DFT results

compound & space group & case & functional & result \\
\hline
SnZnSeTe & R3m & - & PET-OMAD-S (machine-learned potential) & mean atomic volume 24 Å3/atom \\
CaZn2P2 & P-3m1 & -2% [0001] uniaxial strain & DFT (PBEsol) & lowest optical-branch frequency at the BZ center (negative for an imaginary mode) 93.22 cm-1 \\